HSE06 hybrid DFT predicts that a Si dangling bond (backed by three O) with added H near the interface of SiO2 on Si0.75Ge0.25(001) strained to Si (3.6 Å into the amorphous SiO2 from interface 2) (remark: one site in one model; a lower structure may be missing; this method missed its lab check) has an E$_{B}$ for H relative to H_i 5.4 Å into a-SiO$_{2}$ (E$_{F}$ at Si$_{0.75}$Ge$_{0.25}$ VBM, E$_{B}$ > 0 bound) of 3.35 eV, a hydrogen binding energy relative to the interstitial 5.4 Å inside amorphous SiO$_{2}$, with the Fermi level at the middle of the Si$_{0.75}$Ge$_{0.25}$ band gap (positive if bound) of 3.80 eV and an E$_{bind}$(H) referenced to H interstitial 5.4 Å deep in a-SiO$_{2}$, E$_{F}$ = E$_{C}$ of Si$_{0.75}$Ge$_{0.25}$, positive for binding of 3.64 eV.